Task: estimate the DFT-LDA result for a 2D sheet of tin platinum telluride SnPtTe4.
Answer: work function 4.94 eV